First-principles data

| crystal | space group | functional | calculated excess of the least direct gap over the band gap in TASK [eV] |
|---|---|---|---|
| LaGaO3 | Pm-3m | TASK | 0.27 |